Within PW6B95-D3(BJ)//ωB97X-D3(BJ), the gas-phase formation of WHCl5 and SiHCl3 from WCl6 and SiH2Cl2 via ligand exchange (remark: not checked against measurements) is found to have a heat of reaction ΔH at 298 K of -6.4 kJ mol⁻¹.
Within ωB97M(2)//PBE0-D3(BJ), the gas-phase reaction MoF5 + NH3 → MoF4(NH2) + HF (remark: not checked against measurements) is found to have a heat of reaction at 298 K (ΔH, negative if exothermic) of -21.9 kJ mol⁻¹.
the gas-phase reaction SnMe(NMe2)3 → SnHMe(NMe2)2 + MeN=CH2 was studied in PBE0-D3(BJ) (remark: not checked against measurements), where its heat of reaction at 298 K (ΔH, negative if exothermic) equals 107.5 kJ mol⁻¹ and its entropy change of the reaction at 298 K and 1 bar equals 178 J/(mol K).
Within ωB97M(2)//PBE0-D3(BJ), the gas-phase reaction Ta(nBu)Cl4 → TaHCl4 + C4H8 (C4H8: 1-butene) (remark: not checked against measurements) is found to have a heat of reaction at 298 K (ΔH, negative if exothermic) of 120.5 kJ mol⁻¹.